DFT results

Task: estimate the r2SCAN ΔSCF result for an O atom (neighbours Zn at 1.97 Å (which has 4 O), Ga at 1.99 Å (5 O), In at 2.13 Å (5 O), Zn at 2.16 Å (5 O)) in amorphous InGaZnO$_{4}$ (a-InGaZnO$_{4}$) (sample 2, generated by quenching, no defect introduced) (remark: not checked against measurements; a learned potential made the glass).
Answer: O 1s BE shift vs. mean O BE of the defect-free film -0.09 eV

Task: estimate the PBEsol ΔSCF on HSE06 geometries result for an O atom (bonded to 1 Ga at 1.78 Å and 2 Zn at 1.95 to 1.96 Å; 4.0 Å from the defect's centre; 1.3 Å into the amorphous InGaZnO4 from the interface) at an O vacancy with added N (charge +2; spin moment 1 μB; 2.6 Å into the amorphous InGaZnO4 from the interface) in a stack of amorphous Al2O3 on amorphous InGaZnO4 (remark: atoms' shifts narrowly missed their lab check; one small model of the interface; the mean of any spin-split line; includes a wider rearrangement of the stack; atoms move off their sites).
Answer: O 1s CLS vs. mean BE inside defect-free a-InGaZnO$_{4}$ 0.71 eV